{"compound": "HfZr3Sb2As2", "space_group": "P3m1", "system": "neutral Sb interstitial, 32-atom cell", "method": "r²SCAN-L", "density of states within about 0.4 eV of the Fermi level [states/eV per atom]": 0.415}
{"compound": "ZrCoSi(100) slab", "space_group": "P4/nmm, #129", "system": "t_film = 5.6 Å", "method": "GGA-PBEsol", "surface energy [J/m2]": 2.59}
{"compound": "ZnCdSn₂Sb₄", "space_group": "I-4, #82", "method": "GGA-PBEsol", "transverse speed of sound in a polycrystal [km/s]": 1.889, "elastic Debye temperature [K]": 196.7}
{"compound": "NiAgSe₃(010) slab", "space_group": "C2/m, #12", "system": "t_film = 11.6 Å", "method": "r²SCAN", "mean distance to the nearest neighbour [Å]": 2.416, "distance between the film's outermost nuclei [Å]": 10.46, "shortest distance between two atoms [Å]": 2.301}
{"compound": "D019 WIr₃", "space_group": "P6₃/mmc, #194", "system": "Y_W, site fraction 1/6", "method": "HSE", "density of states within about 0.4 eV of the Fermi level [states/eV per atom]": 0.356}
{"compound": "Pt3Ni2CuAl9", "space_group": "P3m1", "system": "Au substituting for Pt (site 1 of 3), 1 in 9", "method": "GGA-PBEsol", "substitution energy [eV]": 1.42}
{"compound": "PtPd2Ag3", "space_group": "P-3m1", "method": "HSE", "elastic constant C44 [GPa]": 37.94, "Poisson's ratio (Hill average)": 0.358}
{"compound": "TiSn₂PtS₈", "space_group": "P-3m1, #164", "system": "In_Sn, site fraction 1/6", "method": "LDA", "remark": "doubtful: it includes the strain energy of another functional's geometry", "substitution energy [eV]": 0.37}
{"compound": "Mg₂SiO₄", "space_group": "Cmc2₁, #36", "system": "Ga_Mg (6-fold site), site fraction 1/12", "method": "HSE", "lattice constant a [Å]": 2.766, "lattice constant b [Å]": 9.447, "lattice constant c [Å]": 9.436, "mean distance from the doped site to its 6 nearest neighbours [Å]": 2.163, "change in volume per atom [%]": 1.879}
{"compound": "RhBi₂(010) slab", "space_group": "P2₁/c, #14", "system": "t_film = 3.4 Å", "method": "WC", "work function [eV]": 4.27}
{"compound": "InGaAl₂Sb₄", "space_group": "P-42m, #111", "method": "r²SCAN", "density of states within about 0.4 eV of the Fermi level [states/eV per atom]": 0.367}
{"compound": "CoPt₃Se₈", "space_group": "R-3m, #166", "system": "two-dimensional crystal, 1 layer thick", "method": "HSE", "calculated band gap [eV]": 0.00}